Calculations on Cs$_3$K$_3$Br$_2$ClI$_3$ in Cm, monoclinic with r2SCAN+D4 (remark: doubtful: it includes the strain energy of another functional's geometry) yield an alloy formation enthalpy from the R3m parent compounds CsKBrI and CsKClI of 1.093 meV atom⁻¹.